Simulation summary

When the reaction SiH(NMe2)3 → Si(NMe2)3* + H* (SiH(NMe2)3 = tris(dimethylamino)silane) on clean Ru(0001) surface (in-plane cell area 1.01 nm², pressure of the gas 10 Pa) is calculated with transition-state theory on r2SCAN+rVV10 (remark: this method missed its lab check on sticking probabilities; an upper limit; no saddle was found), the lg of the reactive collision probability at the surface at 250 °C is 0.0.
We ran transition-state theory on optB88-vdW//r2SCAN+rVV10 on the reaction Mo(PhEt)2 → C16H19Mo* + H* (by C-H scission; Mo(PhEt)2 = bis(ethylbenzene)molybdenum) at a full inhibitor layer of aniline (bound by aniline → C6H6N* + ½ H2; 2.6 per nm²), less one molecule per cell, on clean Mo(110) surface (in-plane cell area 1.54 nm², pressure of the gas 10 Pa) (remark: not checked against measurements; a spectator ligand has slipped on or left its metal; a structure isn't fully relaxed; with estimated vibrations) and found that its lg of the reactive collision probability at the surface at 250 °C is 0.0.
We ran transition-state theory on r2SCAN+rVV10 on the reaction AlCl3 → AlCl2* + Cl* at a full inhibitor layer of butanethiol (bound by BuSH → C4H9* + S* + ½ H2; 2.7 per nm²), less one molecule per cell, on clean W(110) surface (in-plane cell area 1.48 nm², pressure of the gas 10 Pa) (remark: not checked against measurements; an upper limit; with estimated vibrations) and found that its lg of the reactive collision probability at the surface at 250 °C is 0.0.
When the reaction [C4H9O3P]H* + MoO2Cl2 → [C4H9O3P]MoO2Cl* + HCl at a full inhibitor layer of butylphosphonic acid (bound by BuPO3H2 + OH* → PC4H10O3* + H2O; 3.4 per nm²), less one molecule per cell, on a-SiO2 (4.1 OH/nm²) (in-plane cell area 1.45 nm², pressure of the gas 10 Pa) is calculated with transition-state theory on r2SCAN+rVV10 (remark: not checked against measurements; one patch of a glass that a learned potential made; the slab has a lower form; with estimated vibrations), the lg of the reactive collision probability at the surface at 400 °C is -0.6.